At the r2SCAN+SOC level, Sr₂RuCuZn₆ (C2/m) shows an electronic DOS in a window of about ±0.2 eV centered on the Fermi energy of 0.411 states/eV per atom.
At the PBEsol level, NiRu₆Al (P4/mmm) (fixed NiCu₆Al cell) shows an electronic DOS in a window of about ±0.2 eV centered on the Fermi energy of 1.079 states/eV per atom, a Hill-averaged shear modulus GH of 167.2 GPa, a VRH Young's modulus of 452.3 GPa, an elastic tensor component C11 of 645.5 GPa, an elastic tensor component C12 of 396.2 GPa and an elastic tensor component C13 of 477.4 GPa.
At the WC level, Ag₅Li₃ (P4/mmm) (under 6 GPa) shows an electronic DOS in a window of about ±0.2 eV centered on the Fermi energy of 0.325 states/eV per atom.
According to HSE06, Mo₂CrRhN (P4/mmm) (remark: doubtful) has an electronic DOS in a window of about ±0.2 eV centered on the Fermi energy of 0.469 states/eV per atom, a near-EF spin polarization of -9.53 % and a largest single-site spin moment (m_max) of 2.785 Bohr magnetons.